Calculated properties

## pristine platinum (111) substrate, intact adsorbed pyridine, at a coverage of 0.94/nm²
r2SCAN on r2SCAN+rVV10 geometries results
work function with the adsorbate: 4.68 eV

## atomic O adsorbed on Ru(10-15) precovered with 2.2 tmm per nm², 1.35 nm² cell, tmm: trimethylenemethane
r2SCAN+rVV10//rev-vdW-DF2 results
remark: the same calculation in rev-vdW-DF2 missed its lab check on clean surfaces; the layer rearranges into a lower form than its reference; the search may have missed a lower arrangement of the layer
formation energy (against H2O(g) and H2(g)): -0.92 eV
change in adsorption energy from the clean surface (positive if weaker): -0.09 eV

## SiO2(101) surface (α-cristobalite) bearing 4.9 OH/nm² as single silanols, reaction O-Co(iPr-amd)* + HCOOH → O-Co(O2CH)* + HiPr-amd (co-reactant's ligand exchange; following O-H* + Co(iPr-amd)2 → O-Co(iPr-amd)* + HiPr-amd; the grafted Co is bonded to one O and one OH of the surface; iPr-amd = N,N'-diisopropylacetamidinato), 1.63 nm² supercell
r2SCAN+rVV10 results
remark: the reference surface isn't in its lowest form; the reference surface relaxed to a lower form
length of the new Co-O bond in the product: 2.06 Å

## pristine palladium (111) substrate, surface Pd atom (bonded to H and 9 Pd; level with the adsorbate-free surface's top heavy atom; one of 3 alike) beside reacted SiHMe3 (split into C3H9Si (on Pd) and H (on Pd)), at a coverage of 0.95/nm²
r2SCAN ΔSCF on r2SCAN+rVV10 geometries results
remark: its lab check passed, but had no case like this; other products may be lower
core-level Pd 3d5/2 binding energy (from the Fermi level, calibrated to one measured line): 335.08 eV
core-level Pd 3d5/2 binding-energy shift (relative to the substrate's own line): 0.00 eV
initial-state part of the Pd 3d5/2 shift (relative to the substrate's own line): -0.29 eV
final-state (screening) part of the Pd 3d5/2 shift (relative to the substrate's own line): 0.29 eV

## amorphous ternary oxide containing gallium and zinc in a mole ratio of 1 to 2, O atom (bonded to 2 Ga and 2 Zn; 3.87 Å from the defect) at an O vacancy holding two H (charge 0; as two H on metals; the missing O was bonded to 4 Zn; nearest metals Zn at 1.6 Å, Zn at 1.8 Å, Zn at 2.3 Å, Zn at 2.6 Å and Zn at 3.4 Å)
LAK on r2SCAN geometries results
remark: such values missed their lab check; a learned potential made the glass
quadrupole coupling C_Q of ¹⁷O: -3.35 MHz

## amorphous Ga-Zn oxide (Ga:Zn = 2:1), O atom (bonded to 2 Ga and 1 Zn; 3.20 Å from the defect) at an O vacancy (charge 0; the missing O was bonded to 3 Ga; nearest metals Ga at 1.4 Å, Ga at 2.2 Å, Ga at 2.8 Å, Zn at 3.3 Å and Ga at 3.3 Å)
r²SCAN results
remark: not checked against measurements; a learned potential made the glass; with the core hole its sign may differ
initial-state O 1s binding-energy shift (relative to its element's mean in the defect-free film): -0.24 eV
initial-state O 1s binding-energy shift (relative to the same atom without the defect): -0.11 eV

## rutile titania (P42/mnm, no. 136), chromium on the titanium site (Cr_Ti), charge -1, spin 3/2, about D2h symmetry, nucleus: O with 2 Ti at 1.89 to 1.94 Å and 1 Cr at 1.98 Å, 1.98 Å from the atom with the most spin, mean of 4 alike
HSE results
net p spin on the atom (in its PAW sphere): -0.004 electrons

## ζ-niobium(V) oxide, gold on the niobium site (Au_Nb)
DD-RSH-CAM results
distance from the Au atom to its nearest neighbour, O (charge -4): 1.97 Å
displacement of the Au atom from the lattice site (charge -4): 0.98 Å